DFT results

When Ti2GeO6 in P42/mnm, #136 is calculated with r²SCAN, the cell volume per atom is 10.1 Å3/atom.